Calculated properties

When IrGaO$_{4}$ in I4$_{1}$md is calculated with HSE06, the V/N is 10.2 Å³ per atom.
We ran PBEsol on SnGeSi in C2/m (-1.6% (100) biaxial strain) and found that its V/N is 24.7 Å³ per atom.
When PtNO2F6 in Cmmm (at 1.5 GPa) is calculated with r²SCAN+D3(BJ), the V/N is 12.0 Å³ per atom.
When Li$_{3}$AgBr$_{2}$ in I4/mmm is calculated with MS0, the V/N is 20.6 Å³ per atom.